Calculations on MgZnPb2Br8 (space group C2/m) (-4.5% uniaxial strain along [010], other dimensions held) with PET-MAD-S 1.6+D3(BJ) (machine-learned potential) yield a lowest optical phonon at the zone centre (negative if imaginary) of 29.76 cm⁻¹.